{"formula": "CaZnSbH", "sg": "P4/nmm", "xc": "DFT-r2SCAN", "D_calc [g/cm3]": 4.90, "energy relative to competing phases [meV atom⁻¹]": 51}
{"formula": "BaAuAs", "sg": "Cmcm", "xc": "r2SCAN+rVV10", "D_calc [g/cm3]": 7.88, "energy relative to competing phases [meV atom⁻¹]": 88, "cohesive energy [eV per atom]": 4.03}
{"formula": "SbPSO7", "sg": "P1", "xc": "DFT-r2SCAN", "D_calc [g/cm3]": 3.43, "cohesive energy [eV per atom]": 4.57}
{"formula": "ZnSnSb2", "sg": "I-42d", "xc": "DFT-r2SCAN", "D_calc [g/cm3]": 5.63, "energy relative to competing phases [meV atom⁻¹]": -38, "cohesive energy [eV per atom]": 2.57, "observed": "density 5.752 g/cm³ (chalcopyrite, X-ray)"}
{"formula": "titanium hydride (TiH3)", "sg": "Pm-3n", "xc": "DFT (LDA)", "D_calc [g/cm3]": 3.90, "DOS(E_F) [per eV per atom]": 0.30}
{"formula": "sodium aluminum fluoride (Na3AlF6)", "sg": "R3", "xc": "DFT-PBEsol", "D_calc [g/cm3]": 2.86, "observed": "Na3AlF6 (cryolite, P21/c): density 2.98 g/cm³"}
{"formula": "HfGeTe4", "sg": "C2/m", "xc": "r2SCAN+rVV10", "D_calc [g/cm3]": 6.39, "energy relative to competing phases [meV atom⁻¹]": 84, "cohesive energy [eV per atom]": 3.91, "observed": "HfGeTe4 (orthorhombic, Cmc21): density 7.35 g/cm³ (113 K, X-ray density)"}
{"formula": "1T-TiS2", "xc": "r2SCAN+rVV10", "D_calc [g/cm3]": 3.22, "energy relative to competing phases [meV atom⁻¹]": -27, "cohesive energy [eV per atom]": 5.20, "observed": "density 3.28 g/cm³, cohesive energy 4.94 eV per atom (heats of formation)"}
{"formula": "lanthanum cerium oxide (La2CeO5)", "sg": "R-3m", "case": "treated as non-magnetic", "xc": "DFT-r2SCAN", "D_calc [g/cm3]": 6.76, "cohesive energy [eV per atom]": 6.94}
{"formula": "HgIn3", "sg": "R-3m", "xc": "DFT-r2SCAN", "D_calc [g/cm3]": 8.63, "cohesive energy [eV per atom]": 1.93, "DOS(E_F) [per eV per atom]": 0.39}
{"formula": "Zr5Si3N", "sg": "P6_3/mcm", "xc": "DFT-r2SCAN", "D_calc [g/cm3]": 6.04, "energy relative to competing phases [meV atom⁻¹]": -4, "cohesive energy [eV per atom]": 6.42, "DOS(E_F) [per eV per atom]": 0.36}
{"formula": "SrFeAsH", "sg": "P4/nmm", "xc": "DFT-r2SCAN", "D_calc [g/cm3]": 5.05, "energy relative to competing phases [meV atom⁻¹]": -6, "cohesive energy [eV per atom]": 3.62}
{"formula": "RaZr4S8", "sg": "R3m", "xc": "DFT-r2SCAN", "D_calc [g/cm3]": 3.83, "energy relative to competing phases [meV atom⁻¹]": 5, "cohesive energy [eV per atom]": 5.62, "DOS(E_F) [per eV per atom]": 0.39}
{"formula": "Lu2TcAg intermetallic", "sg": "P4/mmm", "xc": "DFT-r2SCAN", "D_calc [g/cm3]": 11.31, "energy relative to competing phases [meV atom⁻¹]": 26, "cohesive energy [eV per atom]": 4.69, "DOS(E_F) [per eV per atom]": 0.65}
{"formula": "Pb3HfSiSe7", "sg": "P6_3", "xc": "DFT-r2SCAN", "D_calc [g/cm3]": 6.87, "energy relative to competing phases [meV atom⁻¹]": 32, "cohesive energy [eV per atom]": 3.94}
{"formula": "Cs2SbBr4", "sg": "I4/mmm", "xc": "r2SCAN+rVV10", "D_calc [g/cm3]": 3.98, "energy relative to competing phases [meV atom⁻¹]": 145, "cohesive energy [eV per atom]": 2.81, "DOS(E_F) [per eV per atom]": 0.13}
{"formula": "Zr2HgN", "sg": "P63/mmc", "xc": "DFT-r2SCAN", "D_calc [g/cm3]": 9.53, "energy relative to competing phases [meV atom⁻¹]": -35, "cohesive energy [eV per atom]": 5.30, "DOS(E_F) [per eV per atom]": 0.34}
{"formula": "La2ThO4Se", "sg": "P4/mmm", "xc": "DFT-r2SCAN", "D_calc [g/cm3]": 7.39, "energy relative to competing phases [meV atom⁻¹]": 5, "cohesive energy [eV per atom]": 7.15}
{"formula": "NaMgPb intermetallic", "sg": "P-62m", "xc": "DFT-PBE", "D_calc [g/cm3]": 5.23, "energy relative to competing phases [meV atom⁻¹]": -4, "cohesive energy [eV per atom]": 1.98, "DOS(E_F) [per eV per atom]": 0.28}
{"formula": "TiRu2Al2", "sg": "I4/mmm", "xc": "DFT-r2SCAN", "D_calc [g/cm3]": 7.21, "energy relative to competing phases [meV atom⁻¹]": -29, "cohesive energy [eV per atom]": 5.72, "DOS(E_F) [per eV per atom]": 0.01}
{"formula": "Cs2I3(HF2)", "sg": "C2/m", "xc": "rev-vdW-DF2", "D_calc [g/cm3]": 4.23, "energy relative to competing phases [meV atom⁻¹]": 67}
{"formula": "thallium scandium oxide (TlScO2)", "sg": "R-3m", "xc": "DFT-r2SCAN", "D_calc [g/cm3]": 8.01, "energy relative to competing phases [meV atom⁻¹]": 106, "cohesive energy [eV per atom]": 5.50}
{"formula": "B1 KBr", "xc": "r2SCAN+rVV10", "D_calc [g/cm3]": 2.83, "energy relative to competing phases [meV atom⁻¹]": -263, "cohesive energy [eV per atom]": 3.18, "observed": "density 2.7 g/cm³ (298 K), cohesive energy 3.08 eV per atom (NaCl type)"}
{"formula": "CdSi(BO3)2", "sg": "R-3", "xc": "DFT-r2SCAN", "D_calc [g/cm3]": 4.69, "energy relative to competing phases [meV atom⁻¹]": 53, "cohesive energy [eV per atom]": 5.96}